First-principles data

Task: estimate the DFT-PBEsol result for ordered LiTa₀.₅Nb₀.₅O₃ in R3.
Answer: excess enthalpy over a mechanical mixture of R3c LiTaO₃ and R3c LiNbO₃ 1.943 meV/atom

Q: What does DFT-PBEsol give for Zn5S2Se2Te in Imm2?
A: The length of lattice vector a is 3.976 Å, the unit cell dimension b is 3.977 Å and the lattice constant c is 27.91 Å.

Q: What does HSE06@PBE give for Y2SiGeO7 in Cm?
A: The calculated band gap is 6.34 eV.

Q: What does DFT-PBE give for O substituting for N in Hf2ZrCN in R3m (1 in 7)?
A: The ΔE_sub is -1.46 eV.

Task: estimate the HSE06@PBE result for a neutral vacant Te site (VTe) in a sheet of ordered AlTe₀.₂₅Se₀.₂₅S₀.₅ (32-atom cell).
Answer: calculated maximum bandgap in the neighbourhood of the Fermi energy 1.864 eV and calculated occupied-unoccupied gap 1.864 eV

Q: What does DFT-PBE give for TiW₅(010) in Cmmm (20.2 Å film)?
A: The E_vac − EF is 4.86 eV.

Q: What does PET-OMAD-S (machine-learned potential) give for PbSnSTe in R3m?
A: The VRH shear modulus G is 22.66 GPa, the modulus of elasticity (Hill average) is 58.44 GPa, the single-crystal elastic constant C11 is 75.57 GPa, the single-crystal elastic constant C12 is 26.85 GPa, the single-crystal elastic constant C13 is 38.11 GPa and the single-crystal elastic constant C33 is 59.48 GPa.

Q: What does DFT-PBE give for the (001) surface of theta-Al2O3 in C2/m (5.5 Å film)?
A: The CBM depth below vacuum is 3.53 eV.
Measurements on Al2O3 (phase not stated) find an electron affinity of 1.35 eV.

Q: What does DFT-PBEsol give for Ge on the P site (GeP) (4-fold site) in AlB₂P₂As in Cm (under +3% of biaxial strain in the (10-10) plane (on the ordered crystal's own axes), 1 in 8)?
A: The length of lattice vector a is 5.762 Å, the unit cell dimension b is 3.445 Å, the lattice constant c is 9.250 Å, the ⟨d⟩ from the doped site to its 4 NNs is 2.110 Å and the per-atom volume change ΔV/V0 is 1.446 %.

Q: What does PET-OMAD-S (machine-learned potential) give for Ag₃Au₂CuSn₆ in R3̄?
A: The VRH shear modulus G is 20.52 GPa, the modulus of elasticity (Hill average) is 56.34 GPa, the single-crystal elastic constant C11 is 94.70 GPa, the single-crystal elastic constant C12 is 69.55 GPa, the single-crystal elastic constant C13 is 53.27 GPa and the single-crystal elastic constant C33 is 123.7 GPa.

Task: estimate the DFT-PBEsol result for Pb on the Tl site (PbTl) in ZrAl3-type Pd₃Tl (12.5% Pb).
Answer: length of lattice vector a 4.103 Å, lattice constant c 15.35 Å, ⟨d⟩ from the doped site to its 12 NNs 2.843 Å and per-atom volume change ΔV/V0 0.215 %

Task: estimate the HSE06@PBE result for a free-standing 2D crystal of Sn₂AsBr in Pmn2₁ (2 layers).
Answer: CBM depth below vacuum 4.57 eV

Q: What does PBE+rVV10L give for TiPtSi₂(010) in Pmn2₁ (5.5 Å film) (remark: doubtful: it includes the strain energy of another functional's geometry)?
A: The γ_surf is 1.88 J m⁻².

Task: estimate the MEAM (force field) result for Mn₃Co in Pm3̄m.
Answer: VRH shear modulus G 46.95 GPa, modulus of elasticity (Hill average) 128.0 GPa, highest Γ-point phonon frequency of the simulation cell 216.3 cm-1, ΔE_mix vs. Fm3̄m Mn and Fm3̄m Co -57.89 meV/atom, Poisson's ratio (Voigt–Reuss–Hill average) 0.363 and isotropic aggregate VP 5.288 km/s

Task: estimate the DFT (LDA) result for a free-standing 2D crystal of NiPS₃ (remark: doubtful).
Answer: length of lattice vector a 5.666 Å and distance between the outermost atomic planes 2.867 Å

Q: What does rev-vdW-DF2 give for a free-standing 2D crystal of rhombohedral BN (1 layer)?
A: The E_form is -1.31 eV atom⁻¹.